DFT results

crystal, space group, theory, result
copper aluminum oxide (CuAlO₃), Fddd, r2SCAN+U, theoretical E_gap 1.3 eV
calcium bismuth tin oxide (CaBi₂SnO₈), P2, r²SCAN, G 52 GPa; Young's modulus E 138 GPa
strontium nickel gallium silicide (Sr₂NiGa₅Si), Cmcm, r²SCAN, mass per unit volume 5.64 g/cm3; energy relative to the most stable decomposition products 40 meV per atom; cohesive energy 3.51 eV/atom; density of states at the Fermi level 0.35 per eV per atom
yttrium rhodium antimonide (Y₃Rh₂Sb₃), Cmcm, r²SCAN, mean atomic volume 23 A^3/atom
gallium carbide (GaC₃), R3̄m, r²SCAN, enthalpy of formation 0.3 eV/atom
vanadium palladium copper phosphide (VPdCuP₂), Pmn2₁, r2SCAN+rVV10, maximum atomic magnetic moment μ_max 1.11 Bohr magnetons; magnetization 0.00 T; absolute spin polarisation at the Fermi level 0.00 %
RbSrSi₂NH₆F₂₂, P1, G0W0@r2SCAN, "min. E_g^dir (G0W0, r2SCAN start) 10.63 eV; energy of the minimum direct gap above E_g in r²SCAN-based G₀W₀ 0.00 eV"
manganese ruthenium gallium antimonide (Mn₃RuGaSb₅), P3m1, r2SCAN+rVV10, enthalpy of formation -0.1 eV/atom